Crystal	Symmetry	Case	Theory	Remark	Surface formation energy [J/m²]
AlFeCu₂Te₄	P4̄m2	(001) surface	r2SCAN+rVV10	may be polar	0.91
Hf3IrC2	P63/mmc	(10-11) surface	r2SCAN	-	2.11